formula & symmetry & theory & energy given off on taking up solid S by the RPA [eV per S atom] \\
\hline
Mn$_5$Fe$_5$Si$_6$ & Amm2, #38 & the RPA on a reaction (on r2SCAN's orbitals) & 1.92 \\